{"compound": "orthorhombic WAlO₄", "space_group": "Cmmm, orthorhombic", "system": "gold at the tungsten position (Au(W)), 1 of 4 replaced", "method": "r²SCAN-L", "density of states within about 0.4 eV of the Fermi level [states/eV per atom]": 0.197}